MoN2V (space group P63/mmc), P-3m1 order with 25% unlike pairs; DFT (PBE); average DOS within approximately ±0.4 eV of the Fermi level: 0.444 states/eV per atom; ΔE relative to the P3m1 ordered structure (12% unlike pairs): 4.353 meV per atom
BePd (space group Pm-3m), on the lattice of MnPd; WC; average DOS within approximately ±0.4 eV of the Fermi level: 0.423 states/eV per atom
Mo2SSe7V2 (space group P3m1), on the lattice of Nb2Mo2SSe7; DFT (PBE); average DOS within approximately ±0.4 eV of the Fermi level: 0.272 states/eV per atom; spin polarisation of the electronic states near the Fermi level: -21.48 %; largest local magnetic moment (spin contribution): 0.908 Bohr magnetons
In9Lu2Sc (space group P-3m1); WC; average DOS within approximately ±0.4 eV of the Fermi level: 0.438 states/eV per atom
CoPd3Cu2Sn6 (space group P-3m1), on the lattice of CoAu3Cu2Sn6; DFT (r2SCAN); average DOS within approximately ±0.4 eV of the Fermi level: 0.518 states/eV per atom
C2NbV (space group R-3m); WC; average DOS within approximately ±0.4 eV of the Fermi level: 0.453 states/eV per atom
Ba4NbS8Sb (space group C2/m); vdW-DF-C09 (remark: doubtful: the average over energy may be far from the value at the Fermi level itself, and can even change the other way); average DOS within approximately ±0.4 eV of the Fermi level: 0.186 states/eV per atom
As3Ga6NPSb (space group Cm), +1% biaxial strain in the (010) plane; DFT (PBEsol); average DOS within approximately ±0.4 eV of the Fermi level: 0.091 states/eV per atom
C7GeSi6 (space group R3m), at 3 GPa; rev-vdW-DF2; average DOS within approximately ±0.4 eV of the Fermi level: 0.207 states/eV per atom
Al3CoCuNi (space group Cmcm), at 9 GPa; DFT (r2SCAN); average DOS within approximately ±0.4 eV of the Fermi level: 0.442 states/eV per atom
CrRu4NbN6 (space group P-3m1); DFT (PBEsol); average DOS within approximately ±0.4 eV of the Fermi level: 0.625 states/eV per atom; spin polarisation of the electronic states near the Fermi level: 23.05 %; largest local magnetic moment (spin contribution): 1.817 Bohr magnetons
Se6SiW6Zn (space group P-6), +1.5% uniaxial strain along [0001]; LAK; average DOS within approximately ±0.4 eV of the Fermi level: 0.282 states/eV per atom
ordered CaMg1.75Zn0.25 (space group Amm2), +1% biaxial strain in the (001) plane; PBE+D3(BJ); average DOS within approximately ±0.4 eV of the Fermi level: 0.667 states/eV per atom
AlN3P2 (space group P3m1), on the lattice of AlB2N3; r2SCAN+D3(BJ); average DOS within approximately ±0.4 eV of the Fermi level: 0.136 states/eV per atom
Co3Ni2Si10 (space group C2/m), +2.25% shear strain between [100] and [010]; DFT (PBE); average DOS within approximately ±0.4 eV of the Fermi level: 0.205 states/eV per atom
ordered Sn0.125Si0.875 (space group P21/m), +0.8% uniaxial strain along [001]; DFT (LDA); average DOS within approximately ±0.4 eV of the Fermi level: 0.128 states/eV per atom; strain energy per atom: 0.542 meV per atom; uniaxial stress σ (positive in tension): 1.024 GPa